a-Al2O3 covered by LuTa was studied in DFT (r2SCAN) (remark: a learned potential made the glass), where its work function Φ of the detached electrode equals 2.985 eV and its unrelaxed work of separation equals 3.607 J m-2.
Within r²SCAN+rVV10, cubic LuPd (110) on a trigonal SnSe2 (0001) substrate (remark: this method failed a lab check: work of separation) is found to have a separation work of 2.36 J m-2.
I4/m Ta4N5(001) on P213 RhSi(100) was studied in r²SCAN+rVV10, where its separation work equals 2.36 J m-2, its shortest interfacial contact distance equals 2.18 angstrom and its work function of Ta4N5 minus that of RhSi equals -1.81 eV.
Within r²SCAN+rVV10, D8m W5Si3 (100) on a SiC (100) [F-43m] substrate is found to have a shortest interfacial contact distance of 1.83 angstrom and an interfacial dipole of -1.33 eV.
R-3 ZnGeO3(0001) on I-42d CuPN2(100) was studied in r²SCAN+rVV10 with HSE06 band edges, where its Ev(ZnGeO3) - Ev(CuPN2) equals -2.49 eV and its Ec(ZnGeO3) - Ec(CuPN2) equals -1.32 eV.
Ca on SiGe(001) was studied in DFT (r2SCAN), where its interfacial energy σ equals -0.96 J m-2.
F-43m InAs(110) on P6222 CrSi2(10-10) was studied in r²SCAN+rVV10, where its shortest interfacial contact distance equals 2.49 angstrom.
Within r²SCAN+rVV10, D0a Cu3Al (100) on a cubic InSb (110) substrate is found to have a shortest interfacial contact distance of 2.61 angstrom and an interfacial dipole of 0.71 eV.
Within r²SCAN+rVV10, trigonal Ta2C (0001) on a hexagonal Re (0001) substrate is found to have a separation work of 5.82 J m-2, a shortest interfacial contact distance of 2.63 angstrom and a work function of Ta2C minus that of Re of -0.04 eV.
Within r²SCAN+rVV10, a film of Cu (111) on baryte-type BaSO4 (001) is found to have an interlayer distance at the interface of 2.31 angstrom.
Within a dielectric-dependent hybrid + SOC, β-AlGaO3/β-Al0.5Ga1.5O3 on β-AlGaO3(−201) is found to have an Ec(β-Al0.5Ga1.5O3) - Ec(β-AlGaO3) of -0.518 eV, a calculated Eg(β-AlGaO3) of 6.335 eV and a calculated Eg(β-Al0.5Ga1.5O3) of 5.650 eV.
AlAs/Si0.09375Ge0.90625 on GaAs(110) was studied in HSE06 + SOC, where its Ev(AlAs) - Ev(Si0.09375Ge0.90625) equals -1.216 eV, its calculated Eg(AlAs) equals 1.969 eV and its calculated Eg(Si0.09375Ge0.90625) equals 0.745 eV.
Within r²SCAN+rVV10, a film of Zr (0001) on Sr-terminated orthorhombic perovskite-type SrZrO3 (010) is found to have an interlayer distance at the interface of 2.53 angstrom.
Within DFT (r2SCAN), the CoGa3/ZnSe (001) metal-semiconductor junction is found to have an interfacial energy σ of 0.72 J m-2.
Within DFT (r2SCAN), the ZrNi2Si2/6H-SiC (000-1) metal-semiconductor junction is found to have an interfacial energy σ of 1.45 J m-2.
P6/mmm YGa2(0001) on R-3m BaTiF6(11-20) was studied in r²SCAN+rVV10, where its shortest interfacial contact distance equals 2.15 angstrom and its interfacial dipole equals -0.95 eV.